DFT results

Ag1 Au1 Zr2 [P4mm, tetragonal] / r2SCAN meta-GGA / real part of the dielectric function at 633 nm: 10 / imaginary part of the dielectric constant at a wavelength of 633 nm: 26
F12 Mn4 Rb3 [Im-3m, cubic] / r2SCAN+U / real part of the dielectric function at 633 nm: 1.2 / imaginary part of the dielectric constant at a wavelength of 633 nm: 0.07
SrLa2Pt [R-3m] / r2SCAN meta-GGA / real part of the dielectric function at 633 nm: -6.5 / imaginary part of the dielectric constant at a wavelength of 633 nm: 9.9
Sc13Ni6In [R-3m] / r2SCAN meta-GGA / real part of the dielectric function at 633 nm: -1.3 / imaginary part of the dielectric constant at a wavelength of 633 nm: 22
Ti4 Zr3 [P63/m, hexagonal] / r2SCAN meta-GGA / real part of the dielectric function at 633 nm: -2.6 / imaginary part of the dielectric constant at a wavelength of 633 nm: 29
ScHf2Co3 [P4/mmm] / r2SCAN meta-GGA / real part of the dielectric function at 633 nm: 9.6 / imaginary part of the dielectric constant at a wavelength of 633 nm: 13
Ba1 Bi3 Pd1 [Pmn21, orthorhombic] / r2SCAN+rVV10 / real part of the dielectric function at 633 nm: -3.1 / imaginary part of the dielectric constant at a wavelength of 633 nm: 20
Ga1 Nb1 Pd6 [P4/mmm, tetragonal] / r2SCAN meta-GGA / real part of the dielectric function at 633 nm: 8.5 / imaginary part of the dielectric constant at a wavelength of 633 nm: 34
Cs1 Hg3 Pd1 [Pm-3m, cubic] / r2SCAN meta-GGA / real part of the dielectric function at 633 nm: -1.9 / imaginary part of the dielectric constant at a wavelength of 633 nm: 5.7
As2 B1 Ni6 [P-62m, hexagonal] / r2SCAN meta-GGA / real part of the dielectric function at 633 nm: 0.56 / imaginary part of the dielectric constant at a wavelength of 633 nm: 30
Cu3SiS4 [I-42m] / r2SCAN meta-GGA / real part of the dielectric function at 633 nm: 3.9 / imaginary part of the dielectric constant at a wavelength of 633 nm: 0.47
Ni1 Pd1 Ta1 Ti1 [P4mm, tetragonal] / r2SCAN meta-GGA / real part of the dielectric function at 633 nm: -0.18 / imaginary part of the dielectric constant at a wavelength of 633 nm: 30
Cd1 Li2 Sn1 [Fm-3m, cubic] / r2SCAN meta-GGA / real part of the dielectric function at 633 nm: -20 / imaginary part of the dielectric constant at a wavelength of 633 nm: 56
La2Ir4GaSn3 [P-4m2] / r2SCAN meta-GGA / real part of the dielectric function at 633 nm: 1.3 / imaginary part of the dielectric constant at a wavelength of 633 nm: 17
Ga1 In1 Mg2 Sr1 [I4mm, tetragonal] / r2SCAN meta-GGA / real part of the dielectric function at 633 nm: -12 / imaginary part of the dielectric constant at a wavelength of 633 nm: 23
Mo1 Sb1 Sn1 [Fddd, orthorhombic] / r2SCAN meta-GGA / real part of the dielectric function at 633 nm: 12 / imaginary part of the dielectric constant at a wavelength of 633 nm: 18
MgAuAs [F-43m] / r2SCAN meta-GGA / real part of the dielectric function at 633 nm: 7.9 / imaginary part of the dielectric constant at a wavelength of 633 nm: 9.1
Cu2 Ge2 Y1 [P4/nmm, tetragonal] / r2SCAN meta-GGA / real part of the dielectric function at 633 nm: 1.2 / imaginary part of the dielectric constant at a wavelength of 633 nm: 19
Al1 Mn2 Zr1 [Fm-3m, cubic] / r2SCAN meta-GGA / real part of the dielectric function at 633 nm: -6.2 / imaginary part of the dielectric constant at a wavelength of 633 nm: 12
La7 Pt5 [C2/m, monoclinic] / r2SCAN meta-GGA / real part of the dielectric function at 633 nm: -6.5 / imaginary part of the dielectric constant at a wavelength of 633 nm: 13
Ca2 Ga1 Pt4 Si3 [P-4m2, tetragonal] / r2SCAN meta-GGA / real part of the dielectric function at 633 nm: -10 / imaginary part of the dielectric constant at a wavelength of 633 nm: 13
La3 Ru2 Sn2 [Immm, orthorhombic] / r2SCAN meta-GGA / real part of the dielectric function at 633 nm: 3.3 / imaginary part of the dielectric constant at a wavelength of 633 nm: 15
CuZr4Se8 [F-43m] / r2SCAN meta-GGA / real part of the dielectric function at 633 nm: 8.0 / imaginary part of the dielectric constant at a wavelength of 633 nm: 14
Au3 In4 Mg1 Sr2 [P-4m2, tetragonal] / r2SCAN meta-GGA / real part of the dielectric function at 633 nm: -10 / imaginary part of the dielectric constant at a wavelength of 633 nm: 15